Simulation summary

| compound | space group | system | method | remark | surface binding energy per adsorbed H atom with respect to ½ H₂ (negative if favourable, not ZPE-corrected) [eV] |
|---|---|---|---|---|---|
| cubic molybdenum (Mo) | Im-3m, cubic | unsupported 1.78-nm-thick nanosheet with (110) faces, made, 8 atomic layers, with 7.1 H atoms/nm² adsorbed in an ordered layer on the top face | PBEsol on rescaled r2SCAN geometries | not checked against measurements | -0.89 |